Calculated properties

Formula, Space group, System, Theory, Remark, Result, experimental value
tellurobismuthite (bismuth telluride), -, Ru_i defect, DD-RSH-CAM, "a lower state may be missing; spin-orbit coupling matters here, and is left out; less sure for a partly filled d or f shell; a charge may not be stable; this method missed its lab check", (+/2+) double donor level above the valence band 0.29 eV; (+/2+) double donor level below the conduction band 0.41 eV, -
bare W(110) surface, -, "Nb atom (in Cl2Nb; bonded to 2 Cl, and to 4 W of the surface) of reacted NbCl5 (split into Cl2Nb (on W) and 3 × Cl (on W)), coverage 0.88 per nm²", RPBE ΔSCF on r2SCAN+rVV10 geometries, "its lab check passed, but had no case like this; its calibration, in a metal, may not carry over; other products may be lower; less sure for a transition metal in a compound", BE(Nb 3d5/2) relative to the Fermi edge with single-line experimental calibration 203.24 eV, -
the reactant complex of the gas-phase protolysis Ir(acac)(cod) + CH3CH(CH3)OH → Ir(CH3CH(CH3)O)(cod) + Hacac, -, "singlet; Hacac: acetylacetone (enol), acac: acetylacetonate, cod: 1,5-cyclooctadiene", PW6B95-D3(BJ)//ωB97X-D3(BJ), not checked against measurements, ΔH(298 K) relative to separated reactants -32.0 kJ/mol, -
rhodium aluminide, "Pm-3m, no. 221", "vacancy-mediated Cu diffusion, on Rh's site, paired with a vacancy of Rh, rich limits set by the pure elements or spontaneous vacancies, ignoring other compounds", RPBE on r2SCAN geometries, the same calculation in r2SCAN missed its lab check; an upper bound; diffusion in real samples may be far faster, activation energy for diffusion including vacancy formation in the rhodium-rich limit 4.64 eV; activation energy for diffusion including vacancy formation in the aluminum-rich limit 3.06 eV, -
Y2O3, Ia-3, bixbyite-type structure, PBEsol, -, cell length a 10.544 Å, a = 10.6 Å
non-crystalline In–Ga–Zn oxide with [In]:[Ga]:[Zn] = 5:1:6, -, "O atom (bonded to 4 Zn at 1.94 to 2.00 Å), defect-free, quenched sample 6", r2SCAN with semicore states, such values missed their lab check; a learned potential made the glass, ¹⁷O NMR quadrupolar coupling parameter C_Q -1.99 MHz, -
monoclinic P21/c ZrO2 with 12.5% cation-site Al doping and 3.12% of O sites vacant for charge compensation, -, "clamped to the polar phase's (111) plane at +2% biaxial strain, in its own lowest orientation, one quasi-random Zr28Al4O62 cell", HSE06 on r2SCAN+rVV10 geometries, not checked against measurements; the polar phase is strongly distorted, "highest occupied level relative to that of the polar Pca2_1 film, aligned at the anions 0.01 eV; anion-aligned conduction band edge, with the polar Pca21 film's conduction band edge as zero -0.35 eV", -
monoclinic zirconium dioxide, -, "Hf_Zr–Ti_Zr complex, charge -1, spin 1/2, about C1 symmetry, nucleus: Zr with 7 O at 2.06 to 2.29 Å, 3.43 Å from the atom with the most spin", r2SCAN on HSE06 geometries, hardly checked against measurements for such a metal; the isotropic part lacks core polarization; in a test radical the isotropic part was over 25% off the all-electron value, anisotropic component (A∥ − A_iso)/2 of the ⁹¹Zr hyperfine tensor -0.24 MHz, -
amorphous indium gallium oxide with an atomic In:Ga ratio of 1:5, -, "In atom (bonded to 6 O; 3.87 Å from the defect) at an O vacancy (charge +2; the missing O was bonded to 3 Ga; nearest metals Ga at 1.4 Å, Ga at 2.2 Å, Ga at 2.4 Å, Ga at 3.4 Å and Ga at 3.5 Å)", r²SCAN, "such values missed their lab check, which had only other elements; a learned potential made the glass; the structure isn't a minimum in HSE06; includes a lasting rearrangement of the glass", quadrupole coupling constant C_Q of ¹¹⁵In 186 MHz; EFG asymmetry parameter η 0.47, -
zinc-blende GaP, F-43m, "vanadium (V, which isn't a vacancy) on Ga's site, net spin 2 μB at charge 0 and 3 μB at charge -1", DD-r2SCAN, -, "configuration coordinate displacement ΔQ for the 0/-1 transition 2.01 amu^½ Å; max. atomic displacement, 0/-1 0.18 Å", -
amorphous gallium zinc oxide with an atomic Ga:Zn ratio of 1:5, -, "Zn atom (neighbours O at 1.95, 1.98, 1.99 and 2.09 Å; nearest metal Zn at 2.81 Å; 2.42 Å from the defect) at interstitial H (charge +1; as a hydroxyl; nearest metals Zn at 2.4 Å, Zn at 2.5 Å, Zn at 2.5 Å, Zn at 2.6 Å and Zn at 2.6 Å)", LAK on r2SCAN geometries, such values missed their lab check; a learned potential made the glass, nuclear quadrupole coupling constant C_Q of ⁶⁷Zn 23.6 MHz; EFG asymmetry parameter η 0.50, -
ordered GeSe0.25S0.75, "P-1, no. 2", "P_Se defect, an ordered alloy", r2SCAN+rVV10 with HSE06 band edges, this method missed its lab check, "maximum stable charge state, q_max 0.00 e; q_min (lowest stable charge state) -1 e", -